Computed values

Ge substituting for Co in C15 TiCo2 [Fd-3m] (site fraction 1/16) was studied in r2SCAN, where its substitution energy equals -1.1 eV. Within PET-OMAD-S (machine-learned potential), Bi substituting for Te (next to 3 Pb and 3 Sn) in MgPb3Sn2Te6 [P-1] (site fraction 1/18) is found to have a substitution energy of 1.0 eV. Within PBEsol, Cu substituting for Pt in Ta5VPt2 [P-4m2] (1 in 8) is found to have a substitution energy of 1.9 eV. Within r2SCAN, Ca substituting for La in La3TiBi5 [P6_3/mcm] (site fraction 1/12) is found to have a substitution energy of 0.8 eV. Zn substituting for Al (5-fold site) in LaCoAl6 [P4/mmm] (site fraction 1/24) was studied in SCAN+rVV10 (remark: doubtful: it includes the strain energy of another functional's geometry), where its substitution energy equals -0.3 eV. Ga substituting for Pt in Rb3PtH5 [P4/mbm] (site fraction 1/4) was studied in vdW-DF-cx (remark: doubtful: it includes the strain energy of another functional's geometry), where its substitution energy equals 2.3 eV. Within MACE-MPA-0 (machine-learned potential), Ag substituting for Rh in Ir4Rh [C2/m] (site fraction 1/6) is found to have a substitution energy of 1.6 eV. Te substituting for P (site 1 of 5) in GaAl5P5As [Pm] (site fraction 1/10) was studied in HSE06, where its substitution energy equals 1.7 eV. Cu substituting for Hg (site 1 of 2) in AgHg2InS4 [Cm] (site fraction 1/8) was studied in PET-OMat-S (machine-learned potential), where its substitution energy equals 0.0 eV. Within PET-OMat-S (machine-learned potential), Cd substituting for Cu in Au3Cu [Pm-3m] (site fraction 1/8) is found to have a substitution energy of -0.4 eV. Ta substituting for W in hexagonal Laves phase Be2W (site fraction 1/12) was studied in TM (remark: doubtful: it includes the strain energy of another functional's geometry), where its substitution energy equals 0.3 eV. Nb substituting for Sn in AgInSnTe4 [I-4] (site fraction 1/5) was studied in HSE06 (remark: doubtful: it includes the strain energy of another functional's geometry), where its substitution energy equals 0.5 eV. Sn substituting for In (site 5 of 6) in In6PAs2Sb3 [P1] (1 in 12) was studied in rVV10 (remark: doubtful: it includes the strain energy of another functional's geometry), where its substitution energy equals 0.3 eV. Within PBEsol, Cd substituting for Ag (site 3 of 3) in Ag6Zn6Sn [C2/m] (site fraction 1/12) is found to have a substitution energy of 0.1 eV. Pt substituting for Ti in MoSi2-type Ti2Pd (site fraction 1/18) was studied in LDA (remark: doubtful: it includes the strain energy of another functional's geometry), where its substitution energy equals -0.4 eV. Within r²SCAN+D3(BJ)-ATM, Sn substituting for As (site 2 of 2) in In3N2As [P3m1] (site fraction 1/6) (remark: doubtful: it includes the strain energy of another functional's geometry) is found to have a substitution energy of 1.4 eV. F substituting for O (site 4 of 5) in BaSrTa2O7 [Immm] (site fraction 1/28) was studied in MS1 (remark: doubtful: it includes the strain energy of another functional's geometry), where its substitution energy equals 0.6 eV. Au substituting for Zn in TiCu4ZnAl2 [P4/mmm] (1 in 4) was studied in r²SCAN+SOC, where its substitution energy equals 0.2 eV. Zr substituting for Y (14-fold site) in Y5Zn2Bi [I4/mcm] (site fraction 1/20) was studied in PBEsol, where its substitution energy equals 0.7 eV. Within TM, Zn substituting for Ga (site 6 of 6) in Ga6NP2As3 [Pm] (site fraction 1/12) (remark: doubtful: it includes the strain energy of another functional's geometry) is found to have a substitution energy of 0.9 eV. Sr substituting for Ca in CaTiF6 [C2/m] (1 in 4) was studied in MACE-MPA-0 (machine-learned potential) (remark: doubtful), where its substitution energy equals 0.1 eV. Within HSE06, Ag substituting for Mo in TiWMo2Si8 [P4/mmm] (site fraction 1/8) is found to have a substitution energy of 4.6 eV. Within HSE06+D3(BJ), Br substituting for S (site 3 of 6) in ordered SnS1.5Te0.5 [P3m1] (site fraction 1/18) is found to have a substitution energy of 0.3 eV. Within SevenNet-l3i5 (machine-learned potential), Ca substituting for Ba in BaNb4O6 [P4/mmm] (site fraction 1/4) is found to have a substitution energy of 0.7 eV.